Calculated properties

Within GGA-PBEsol, GaMnSr (P4/nmm, no. 129) is found to have a formation energy of -0.1 eV/atom.
Al6Ba5 (P-6m2, no. 187) was studied in rev-vdW-DF2 (remark: doubtful: it includes the strain energy of another functional's geometry), where its formation energy equals -0.3 eV/atom.
ordered Ba0.5Sr0.5TaO3 (P4/mmm, no. 123) was studied in HSE (remark: doubtful: it includes the strain energy of another functional's geometry), where its formation energy equals -3.0 eV/atom.
Within DFT-LDA, ordered LaZnAl0.75In0.25 (Pm, no. 6) (remark: doubtful: it includes the strain energy of another functional's geometry) is found to have a formation energy of -0.4 eV/atom.
Within r²SCAN, Hg4Rh3Ru3Cr2 (Pmmm, no. 47) (remark: doubtful: it includes the strain energy of another functional's geometry) is found to have a formation energy of 0.3 eV/atom.
Al5Co4Pt (P4/m, no. 83) was studied in DFT-LDA (remark: doubtful: it includes the strain energy of another functional's geometry), where its formation energy equals -0.7 eV/atom.
Within GGA-PBEsol, CaGaIn (P63/mmc) is found to have a formation energy of -0.4 eV/atom.
Within r²SCAN, Co7W (Fm-3m, no. 225) is found to have a formation energy of 0.1 eV/atom.